DFT results

Compound & Symmetry & System & Theory & Remark & Result \\
\hline
YMn2GeSi & I4mm & (100) surface, 3.9 Å film & r²SCAN & doubtful & density of states N(E) averaged over approximately E$_{F}$ ± 0.2 eV 0.572 states/eV per atom \\
strontium digermanide (SrGe$_{2}$) & R$\bar{3}$m & neutral germanium vacancy (site 1 of 2), 24-atom simulation cell & WC & - & computed electronic gap between occupied and empty levels 0.000 eV \\
Ta$_{5}$TiC$_{5}$Si & Cm & neutral carbon self-interstitial, 36-site supercell, all Δμ = 0 relative to the elemental phases & r²SCAN & - & defect formation enthalpy ΔH$_{f}$ 1.7 eV \\
La$_{2}$Au$_{3}$GaAl$_{4}$ intermetallic & P$\bar{4}$m2 & tin on the aluminum site (site 2 of 3), x_Sn = 25% & HSEsol & - & density of states N(E) averaged over approximately E$_{F}$ ± 0.4 eV 0.279 states/eV per atom \\